OFR2 run on HfP2Sr in #160 finished: electronic DOS in a window of about ±0.4 eV centered on the Fermi energy = 0.156 states/eV per atom
PBEsol run on MgPd5Ga2 in I4/mmm finished: electronic DOS in a window of about ±0.4 eV centered on the Fermi energy = 0.271 states/eV per atom
optB88-vdW run on MgPd7Te2 in #69, substitutional I on the Te site (ITe), 1 in 6 finished: electronic DOS in a window of about ±0.4 eV centered on the Fermi energy = 0.498 states/eV per atom
PBEsol run on AlGaMgPd5 in #42 finished: electronic DOS in a window of about ±0.4 eV centered on the Fermi energy = 0.350 states/eV per atom, enthalpy of mixing ΔH_mix from the I4/mmm end members MgPd5Al2 and MgPd5Ga2 = -1.203 meV atom⁻¹
r2SCAN+D3(BJ) run on Pt2SSe7Ti2 in #156, substitutional Cl on the Se site (ClSe) (site 6 of 7), 1 in 21 finished: electronic DOS in a window of about ±0.4 eV centered on the Fermi energy = 0.345 states/eV per atom
rVV10 run on Ti2Pt2Se7Te in Pm, Mo substituting for Pt (next to 5 Se and 1 Te), 1 in 4 finished: electronic DOS in a window of about ±0.4 eV centered on the Fermi energy = 0.536 states/eV per atom
PBEsol run on Mg8Rh2Au in C2/m finished: electronic DOS in a window of about ±0.4 eV centered on the Fermi energy = 0.355 states/eV per atom, polycrystalline shear modulus in the Voigt-Reuss-Hill approximation = 27.69 GPa, polycrystalline Young's modulus (Hill) = 72.67 GPa, νH = 0.312, longitudinal sound velocity vl (polycrystalline) = 4.489 km/s, polycrystalline transverse sound velocity = 2.346 km/s
HSE06 run on GaIn3La3 in #2 finished: electronic DOS in a window of about ±0.4 eV centered on the Fermi energy = 0.648 states/eV per atom
r2SCAN+rVV10 run on Co3Sc2Si in #194, substitutional Ge on the Si site (GeSi), 1 in 6 finished: electronic DOS in a window of about ±0.4 eV centered on the Fermi energy = 0.943 states/eV per atom
TM run on InOY3 in #194 finished: electronic DOS in a window of about ±0.4 eV centered on the Fermi energy = 0.833 states/eV per atom
HSE06 run on In2LaMg6 in #123 finished: electronic DOS in a window of about ±0.4 eV centered on the Fermi energy = 0.322 states/eV per atom
r2SCAN run on Co2MgV in #123, neutral Mg monovacancy (v_Mg), 32-atom cell (remark: doubtful) finished: electronic DOS in a window of about ±0.4 eV centered on the Fermi energy = 0.610 states/eV per atom, degree of spin polarisation around EF = 15.22 %, M_tot per cell = 10.16 Bohr magnetons, maximum local spin moment = 1.117 Bohr magnetons
r2SCAN run on C3GeSi3Sn in #1, neutral C monovacancy (VC) (site 1 of 6), 32-atom cell finished: electronic DOS in a window of about ±0.4 eV centered on the Fermi energy = 0.144 states/eV per atom
HSE06 run on C2N4Nb3Zr3 in #99, neutral Nb on the Zr site (NbZr) (site 1 of 3), 48-atom cell finished: electronic DOS in a window of about ±0.4 eV centered on the Fermi energy = 0.310 states/eV per atom
PBEsol run on HfSnZr in #129, substitutional Ge on the Sn site (GeSn), 1 in 8 finished: electronic DOS in a window of about ±0.4 eV centered on the Fermi energy = 0.769 states/eV per atom
BLYP run on AgCu19 in #2, substitutional Ni on the Cu site (NiCu) (site 9 of 10), 1 in 38 finished: electronic DOS in a window of about ±0.4 eV centered on the Fermi energy = 0.297 states/eV per atom
mBEEF run on rock-salt InAs in Fm-3m, Ta substituting for In, 1 in 16 finished: electronic DOS in a window of about ±0.4 eV centered on the Fermi energy = 0.459 states/eV per atom
r2SCAN+D3(BJ) run on Nb8Ti in #139, substitutional Mo on the Nb site (MoNb) (next to 6 Nb and 2 Ti), 1 in 24 finished: electronic DOS in a window of about ±0.4 eV centered on the Fermi energy = 1.348 states/eV per atom
HSE06+D3(BJ) run on 1T-NbTe2 in #164 finished: electronic DOS in a window of about ±0.4 eV centered on the Fermi energy = 0.473 states/eV per atom
PBEsol+SOC run on L12 Fe3Pt, substitutional Zn on the Pt site (ZnPt), 11.1% Zn finished: electronic DOS in a window of about ±0.4 eV centered on the Fermi energy = 1.212 states/eV per atom, M_tot per cell = 70.77 Bohr magnetons, maximum local spin moment = 2.553 Bohr magnetons, max. abs. orbital moment on a single atom = 0.082 Bohr magnetons
HSE06 run on CoGeZr in #62 finished: electronic DOS in a window of about ±0.4 eV centered on the Fermi energy = 0.489 states/eV per atom
r2SCAN+SOC run on Al6Ge4PtY2 in #166, neutral Ge on the Al site (GeAl) (next to 3 Ge and 1 Pt), 52-atom cell finished: electronic DOS in a window of about ±0.4 eV centered on the Fermi energy = 0.256 states/eV per atom
PBEsol run on xifengite (Fe5Si3), substitutional Rh on the Si site (RhSi), 8.33% Rh finished: electronic DOS in a window of about ±0.4 eV centered on the Fermi energy = 0.907 states/eV per atom, degree of spin polarisation around EF = -31.31 %, M_tot per cell = 32.92 Bohr magnetons, maximum local spin moment = 2.327 Bohr magnetons
r2SCAN run on Co4IrNiRh2 in #139 finished: electronic DOS in a window of about ±0.4 eV centered on the Fermi energy = 0.954 states/eV per atom, degree of spin polarisation around EF = -45.59 %, maximum local spin moment = 2.128 Bohr magnetons, enthalpy of mixing ΔH_mix from the I4/mmm end members IrRh2Ni5 and IrRh2Co5 = -2.764 meV atom⁻¹